{"formula": "the reaction O2* → 2 O* on Rh(211) precovered with 1.7 acac per nm²", "case": "1.78 nm² cell, acac: acetylacetonate", "xc": "harmonic transition-state theory on rev-vdW-DF2", "remark": "this method missed its lab check on clean surfaces' barriers; any barrier to entering the layer is left out", "log₁₀ of the reaction probability per gas-surface collision at 300 °C, without blocking by the layer": 0.0}